| formula | system | theory | remark | result |
|---|---|---|---|---|
| amorphous In-Ga oxide (In:Ga = 1:2) | O atom (bonded to 1 In and 2 Ga at 1.85 to 2.21 Å), defect-free, quenched sample 6 | DFT-r2SCAN | such values missed their lab check; a learned potential made the glass | C_Q(¹⁷O) 5.15 MHz; electric field gradient asymmetry parameter 0.46 |
| chlorinated monoclinic-phase HfO₂(1̄11), 2.3 nm⁻² terminal Cl plus 6.9 nm⁻² bridging Cl | one impact of a neutral 15 eV Ar atom, incident along the normal, aimed at a point 0.1 Å from the highest Hf atom, on a line that passes 0.10 Å from Hf at the top and 1.27 Å from O 1.5 Å below the top, slab at 0 K, depths below the host's highest atom, negative above it | r2SCAN molecular dynamics | one trajectory, not a mean | change in potential energy ΔU at t = 1.3 fs -0.03 eV; change in potential energy ΔU at t = 8.9 fs 0.03 eV; change in potential energy ΔU at t = 16.6 fs 0.56 eV; change in potential energy ΔU at t = 24.3 fs 2.35 eV; change in potential energy ΔU at t = 34.3 fs 5.69 eV; change in potential energy ΔU at t = 44.2 fs 10.37 eV |
| CoCp2 adsorbed on α-cristobalite SiO2(101) with 4.9 F per nm² | intact molecule, surface coverage 0.61 nm^-2 | ωB97M-V//r2SCAN+rVV10 | not checked against measurements | adsorbate binding energy Eb (more negative = stronger binding) -0.50 eV |
| θ-TaN(0001), with a full layer of NH in the places of the next N | surface N atom (bonded to H and 3 Ta, and to Hf of the adsorbate; 0.1 Å above the adsorbate-free surface's top heavy atom; one of 2 alike) beside the adsorbed product of the step N-H* + Hf(NMe2)4 → N-Hf(NMe2)3* + HNMe2, areal coverage of 1.12 per square nanometer | RPBE ΔSCF on r2SCAN+rVV10 geometries | its lab check passed, but had no case like this; an idealized termination; the program warned about the relaxation's electronic state; the slab is probably too thin, so it may be 0.4 eV off; the product may have lower forms | binding energy of the N 1s photoemission line (zero at the Fermi level, calibrated using one measured line) 396.93 eV; N 1s CLS relative to the substrate component -1.09 eV |